{"compound": "isolated Al(ads) at step B (triangular microfacet) of Mg(0001)", "method": "RPBE", "remark": "the same calculation in r2SCAN+rVV10 missed its lab check on metal adatoms; the adatom is metastable, as it's lower once it enters or rearranges the surface", "adsorption energy at the step's foot, from the free atom (negative if bound) [eV]": -2.715}
{"compound": "the aqueous cleavage of the Si-C bond of Si(OH)3-CF3 (a cluster model of a low-k film, as made or after a plasma) by water", "system": "3 further explicit waters, in pure water, an alternative to the lowest path found, associative path", "method": "ωB97M-V/C-PCM//B3LYP-D4", "remark": "this method missed its lab check", "Gibbs energy barrier at 25 °C (largest rise from the reactants or any minimum reached first) [kJ/mol]": 102.0}
{"compound": "the reaction 6 AlH3(N(CH3)3)(g) + RuO4(g) → RuAl6(s) + 6 N(CH3)3(g) + 5 H2(g) + 4 H2O(g)", "method": "rev-vdW-DF2", "remark": "this method missed its lab check, putting depositions too far uphill", "electronic reaction energy [eV]": -8.51, "reaction free energy with each gas at 1 bar (200 °C) [eV]": -12.95, "reaction free energy with each gas at 1 bar (300 °C) [eV]": -13.94, "reaction free energy with each gas at 1 bar (400 °C) [eV]": -14.94}
{"compound": "N vacancy with added Cl near the Al2O3/Al0.25Ga0.75N(0001) interface", "system": "at a depth of 1.5 Å in Al0.25Ga0.75N, measured from interface 1 between its Ga face (0001) and Al2O3", "method": "HSE06 hybrid DFT", "remark": "one site in one model; this method missed its lab check", "transition level above valence band of Al0.25Ga0.75N (+2/0) [eV]": 3.39}